ωB97M-V with measured sublimation enthalpies and rev-vdW-DF2's formation energy of the solid predicts that the reaction 2 Al(CH3CH(CH2)CH3)3(g) + Ir(C2H4)2Cp(g) → IrAl(s) + AlCp(g) + 6 CH3C(CH2)CH3(g) + 2 C2H4(g) + 3 H2(g) (remark: this method missed its lab check) has a 298 K reaction enthalpy of 2.96 eV.
HSE06 gives a nearest-neighbor Zr_Hf–v_O pair in baddeleyite-type hafnium oxide (on the O site with 4 Hf neighbours at a mean 2.20 Å, net spin 0 μB at charge 0 and 1 μB at charge -1) (remark: the host also self-traps holes; such energies were too low in their lab check) a vertical PL energy, valence band hole captured by the defect at q = -1 of 4.36 eV.